Calculated properties

| formula | symmetry | system | method | result |
|---|---|---|---|---|
| MgRuIrGa intermetallic | F-43m | at the lattice parameters of MgRuIrSn | TM | D(E) averaged from about 0.2 eV below to about 0.2 eV above EF 0.980 states/eV per atom; average Fermi velocity 4.449 10⁵ m/s |
| Pd3PtAg2S6 | P-3m1 | at 8 GPa | hybrid DFT (HSE06) | computed smallest direct gap 1.170 eV |